a Ge dangling bond (backed by two Si and one Ge) with added H near the interface of SiO2 on relaxed Si0.5Ge0.5(001), 0.9 Å into the Si0.5Ge0.5 from interface 1 / r2SCAN (remark: one site in one model; this method missed its lab check) / Ge-H bond length (charge state 0): 1.535 Å / harmonic Ge-H stretch wavenumber (charge state 0): 2069 cm-1 / anharmonic Ge-H stretch wavenumber (charge state 0): 2000 cm-1 / harmonic Ge-D stretch wavenumber (charge state 0): 1473 cm-1 / anharmonic Ge-D stretch wavenumber (charge state 0): 1438 cm-1